Task: estimate the PBEsol result for an isolated sheet of WMoTeSe3.
Answer: mean distance to the nearest neighbour 2.552 Å, height between the outermost atoms 3.781 Å, lattice constant a 6.646 Å, lattice constant b 11.50 Å, mean distance from Te to its 3 nearest neighbours 2.706 Å and mean distance from Se to its 3 nearest neighbours 2.523 Å

Task: estimate the PBEsol result for Pt2SSe3 (space group P2/m, #10).
Answer: density of states within about 0.4 eV of the Fermi level 0.232 states/eV per atom

Q: What does PBE+D3(BJ) give for Ta2SSe3 (space group Pm, #6)?
A: The volume is 20.6 Å³/atom.

Task: estimate the PBEsol result for SiGe2N4 (space group I-42d).
Answer: volume 10.7 Å³/atom

Q: What does PBE give for a (11-20)-oriented surface of AgBiAsI (space group P3m1, #156) (6.4 Å thick)?
A: The surface energy is 0.31 J/m2.

Task: estimate the HSE06@PBE result for InGa2Al3Sb6 (space group C2, #5).
Answer: computed band gap 0.97 eV

Task: estimate the PBE result for a P-for-Ge substitution in Si4GeC3 (space group P-43m, #215) (1 out of 4).
Answer: density of states within about 0.4 eV of the Fermi level 0.050 states/eV per atom

Task: estimate the LDA result for a neutral He interstitial in GeSi3O8 (space group Cmmm, #65) (relative to the pure elements, supercell of 24 atoms) (remark: doubtful: it includes the strain energy of another functional's geometry).
Answer: formation energy 2.67 eV

Q: What does PBE+D3(BJ) give for Ge2SiC3 (space group Cm, #8)?
A: The computed widest gap near the Fermi level is 0.264 eV and the computed gap between filled and empty levels is 0.264 eV.

Q: What does r2SCAN give for a Sn-for-In substitution (site 2 of 4) in In4Ga3AlN8 (space group P3m1, #156) (1 out of 12)?
A: The computed widest gap near the Fermi level is 0.474 eV and the computed gap between filled and empty levels is 0.000 eV.

In experiments on InTe (tetragonal, I4/mcm), the density is 6.29 g/cm³.
Q: What does PBE+D3(BJ) give for InTe (space group P63/mmc, #194)?
A: The lattice constant a is 4.315 Å, the lattice constant c is 17.58 Å, the density is 5.681 g/cm³, the mean distance to the nearest neighbour is 2.824 Å and the mean spacing of the layers is 8.789 Å.

Task: estimate the rev-vdW-DF2 result for Ag2Cr3SeS5Te (space group P3, #143).
Answer: net magnetic moment 0.17 μB/atom